PET-OMAD-S (machine-learned potential) predicts that TaCr2 (space group Fd-3m) has a lowest Γ-point phonon frequency excluding acoustic modes (imaginary reported as negative) of 142.8 cm^-1.

BEEF-vdW predicts that V4CN (space group P-3m1) has a DOS near E_F (about ±0.2 eV) of 0.587 states/eV per atom.